First-principles data

With HSE06, we obtain for a slab model of the (101̄0) surface of KCoCl₃ (approximately 12 Å thick, indexed in the ordered unit cell, with Na on the outermost K sites) (remark: doubtful) an electron affinity of 3.33 eV.

Calculations on the KIrSe₂ (112̄0) surface (R3̄m) (7.7 Å thick film) with HSE06 yield an electron affinity of 2.86 eV.

Calculations on a slab model of the (100) surface of TlHBr₂ (≈7-Å-thick layer, indices in the ordered crystal's lattice basis) with BEEF-vdW yield an electron affinity of 3.36 eV.

With r2SCAN+D3(BJ)-ATM, we obtain for the (11-20) surface of CdS (R3m) (6.2 Å film) an electron affinity of 3.90 eV. When CdS (P63mc) is measured, the electron affinity is 4.5 eV (n-type).

Calculations on the (100) surface of SrSnS2 (Pmn21) (10.4 Å film) with r2SCAN yield an electron affinity of 3.15 eV.

Calculations on the fluorite NpO₂ (1 1 0) surface (7.5 Å thick film) with r2SCAN yield an electron affinity of 2.65 eV.

Calculations on a neutral Br vacancy defect (next to 3 V) in a sheet of V₂CdBr₆ (27 atoms per supercell) with r2SCAN (remark: not the ground state) yield an electron affinity of 3.38 eV.

With PBEsol+U, we obtain for the KLiZnO₂ (1 1 0) surface (C2/m) (9.4 Å thick film) an electron affinity of 1.96 eV.

Calculations on a slab model of the (010) surface of LuYO₄ (≈7-Å-thick layer, indices in the ordered crystal's lattice basis) with PBEsol yield an electron affinity of 1.56 eV.

Calculations on the MgZn₂Se₃ (1 0 0) surface (I4̄m2) (6.1 Å thick film) with PBEsol+D3 yield an electron affinity of 3.56 eV.

With r2SCAN, we obtain for the Pb₄SSeTe₂ (0 1 0) surface (C2/m) (6.6 Å thick film) an electron affinity of 4.29 eV.

With SCAN+rVV10, we obtain for the zinc-blende LiCl (1 1 0) surface (3.8 Å thick film) an electron affinity of 1.40 eV.

Calculations on the (010) surface of Sc2InAl2N5 (Imm2) (6.6 Å film) with r2SCAN yield an electron affinity of 2.29 eV.

Calculations on the Al₅As₃Sb₂ (0 1 0) surface (Cm) (8.3 Å thick film) with HSE06 yield an electron affinity of 4.02 eV.

With PBEsol, we obtain for the K₂CdSiTe₄ (1 0 0) surface (I4̄2m) (12.7 Å thick film) an electron affinity of 4.00 eV.

With PBEsol, we obtain for the In₄NP₃ (112̄0) surface (P3m1) (8.0 Å thick film) an electron affinity of 4.40 eV.

Calculations on the (110) surface of Sn2GeSi (I-42d) (6.4 Å film, hydrogen-capped) with PBEsol yield an electron affinity of 3.51 eV.

Calculations on a neutral Se vacancy defect (site 1 of 3) in a sheet of InGa₅Te₃Se₃ (36 atoms per supercell) with r2SCAN (remark: doubtful) yield an electron affinity of 3.60 eV.

Calculations on the (10-11) surface of SrO (P63/mmc) (11.9 Å film) with PBEsol yield an electron affinity of 2.65 eV. Experiment gives SrO (Fm-3m) an electron affinity of 1 eV.

Calculations on a 2D slab of ScPoBr (Pmmn) (2-layer-thick film) with LDA yield an electron affinity of 4.82 eV.

Calculations on the MgCN₂ (112̄0) surface (P6₃/mmc) (4.9 Å thick film) with WC yield an electron affinity of 1.85 eV.

Calculations on the CsClF₆ (112̄0) surface (R3̄m) (14.3 Å thick film) with PBEsol yield an electron affinity of 4.82 eV.

With r2SCAN, we obtain for a sheet of Li2PdBr6 (P-31m) (4 layers) an electron affinity of 5.90 eV.

Calculations on a 2D slab of GeI₂ (R3̄m) (3-layer-thick film) with r2SCAN yield an electron affinity of 3.63 eV.

With PBEsol, we obtain for the (010) surface of TlGaO2 (Ima2) (8.0 Å film) an electron affinity of 2.82 eV.

Calculations on the LiCdPSe₄ (1 0 0) surface (I4̄) (15.4 Å thick film) with LDA yield an electron affinity of 3.97 eV.

With PBEsol+D3, we obtain for a sheet of InGa2Te3 (Cm) (2 layers) an electron affinity of 3.55 eV.

Calculations on a 2D slab of BiInSb₂Te₆ (Pm) (1-layer-thick film) with rev-vdW-DF2 (remark: doubtful) yield an electron affinity of 5.02 eV.

Calculations on the KSnH (1 0 0) surface (Ama2) (9.3 Å thick film) with sX-LDA yield an electron affinity of 2.93 eV.

With r2SCAN+rVV10, we obtain for a 2D slab of Sn₂SSe (Pmc2₁) (3-layer-thick film) (remark: doubtful) an electron affinity of 3.66 eV.

With rVV10, we obtain for a 2D slab of InClBr₂ (C2) (3-layer-thick film) an electron affinity of 4.98 eV.

With mTASK, we obtain for the (100) surface of GaTaO4 (C2/m) (12.0 Å film) an electron affinity of 0.93 eV.